Simulation summary

Crystal, Symmetry, Case, Theory, Result
CoMoNi2Si5, Imm2, (100)-plane biaxial strain: +2%, WC, density of states within about 0.2 eV of the Fermi level 0.575 states/eV per atom
Ga5InP2Sb4, P3m1, at 1 GPa, DFT-r2SCAN, lattice constant c 20.89 Å; shortest distance from In to its first shell of neighbours 2.719 Å; longest distance from In to its first shell of neighbours 2.789 Å
C6H12N3OP, R3m, at 4 GPa, HSE06+BSE, binding energy of the lowest direct exciton 1.159 eV; refractive index at 589 nm with excitons 1.834
CdGeRb2Se4, I-4, "[100], [001] shear strain component = +3%", DFT-HSE06, calculated band gap 2.50 eV
cubic perovskite O3SrTa, -, "biaxially strained by +4.5% in the (110) plane, cell otherwise fixed", v2-sregTM, density of states within about 0.2 eV of the Fermi level 0.265 states/eV per atom
Kr, Im-3m, -, MACE-MPA-0+D3(BJ) (machine-learned potential), energy relative to the hcp structure -3.47 meV/atom
AgAl3Ni2, P3m1, -, DFT-PBEsol, density of states within about 0.2 eV of the Fermi level 0.435 states/eV per atom; shear modulus (Hill average) 47.59 GPa; Young's modulus (Hill average) 127.1 GPa; elastic constant C11 186.2 GPa; elastic constant C12 109.8 GPa; elastic constant C13 75.56 GPa
Ba6MgZn2In3, Immm, -, DFT-r2SCAN, density 4.879 g/cm³; mean distance to the nearest neighbour 3.604 Å; mean distance from the Mg site to its 8 nearest neighbours 3.738 Å
Co4FeV3, I4/mmm, at 2.5 GPa, DFT-PBEsol, volume 10.8 Å³/atom
Ca5Pt2Sn, I4/mcm, on the lattice of Sr5Pt2Sn, DFT-r2SCAN, elastic constant C33 31.22 GPa; elastic constant C44 12.81 GPa; Poisson's ratio (Hill average) 0.212; longitudinal speed of sound in a polycrystal 2.803 km/s; transverse speed of sound in a polycrystal 1.694 km/s; elastic Debye temperature 174.4 K
Br6GeK2, I4/m, constrained to the K2GeCl6 lattice, MS-B86bl, calculated smallest direct gap 1.159 eV
LaNaO6Zr2, Pmn21, -, DFT-r2SCAN, mean electron mass 1.02 m_e
Ir3Pt2Al5, P4/mmm, +2% biaxial strain in the (001) plane, DFT-r2SCAN, volume 13.9 Å³/atom
Hf2ZrN2, R3m, at 2.5 GPa, LAK, reflectance at 589 nm 47.78 %; refractive index at 589 nm 2.687; extinction coefficient at 589 nm 2.644; refractive index at 193 nm 2.460; extinction coefficient at 193 nm 1.505
CuTiZr, P4/nmm, -, SevenNet-l3i5 (machine-learned potential), shear modulus (Hill average) 33.45 GPa; Young's modulus (Hill average) 91.25 GPa; elastic constant C11 153.8 GPa; elastic constant C12 87.04 GPa; elastic constant C13 101.2 GPa; elastic constant C33 123.8 GPa
AuInSb4Sn4, P2, at 4.5 GPa, PET-OMAD-S (machine-learned potential), volume 24.7 Å³/atom